Simulation summary

When the (100) surface of SnPb2CGe2 (I-4m2) (8.3 Å film) is calculated with DFT-PBEsol (remark: doubtful), the density of states within about 0.2 eV of the Fermi level is 0.308 states/eV per atom.

We ran DFT (r2SCAN) on GaAlBi2 (P3m1) (remark: doubtful) and found that its density of states within about 0.2 eV of the Fermi level is 0.018 states/eV per atom.

When hexagonal molybdenum ditelluride (under +2% of biaxial strain in the (0001) plane) is calculated with rev-vdW-DF2, the computed widest gap near the Fermi level is 0.611 eV and the computed gap between filled and empty levels is 0.611 eV. When unstrained MoTe2 (P63/mmc) is measured, the band gap is 1.0 eV (single crystal, resistivity versus temperature).

We ran DFT-PBEsol on a (100) film of Ga2Al2P3Cl3 (about 10 Å thick (on the ordered crystal's own axes), with Sb for the outermost P) and found that its mean distance to the nearest neighbour is 2.372 Å, its height between the outermost atoms is 9.276 Å and its distance from a replaced site to the nearest atom of the rest of the film is 2.635 Å.

When the CuAu-type LiBi(110) surface (9.4 Å film) is calculated with PET-OMAD-S (machine-learned potential), the surface energy is 0.5 J/m2.

We ran DFT-PBEsol on the CuPt-type PtAg(10-10) surface (6.5 Å film) and found that its work function is 5.2 eV.

We ran DFT-PBE on Cu substituting for Ca in Li3CaMnN3 (R-3) (1 in 4) and found that its substitution energy is 3.4 eV.

We ran optB88-vdW on a sheet of 2H-WTe2 (P63/mmc) (2 layers) and found that its hole mass (harmonic mean over directions) is 0.433 m_e.